Compound & Space group & Method & Remark & Formation energy [eV per atom] & experiment \\
\hline
monoclinic RbKCu$_6$S$_4$ (rubidium potassium copper sulfide) & Cm & PET-MAD-S 1.6 (machine-learned potential) & - & -0.60 & - \\
IrCoSi2 & P21 & DFT-LDA & doubtful: it includes the strain energy of another functional's geometry & -0.66 & - \\
orthorhombic Ge$_4$SSe$_3$ & Pmc2$_1$ & rev-vdW-DF2 & - & -0.28 & - \\
cubic LaB$_{12}$ (lanthanum boride) & Fm$\bar{3}$m & DFT (PBE) & - & -0.18 & - \\
orthorhombic In$_2$Ga$_2$AlP$_5$ (indium gallium aluminum phosphide) & Imm2 & DFT (PBEsol) & - & -0.34 & - \\
chalcopyrite CdSnP$_2$ & - & r2SCAN meta-GGA & - & -0.17 & formation enthalpy -89.8 kJ/mol \\
trigonal GaAlNAs & P3m1 & DFT-LDA & - & -0.56 & - \\
orthorhombic Ni$_2$AlAs (nickel aluminum arsenide) & Pmn2$_1$ & DFT (PBE) & - & -0.42 & - \\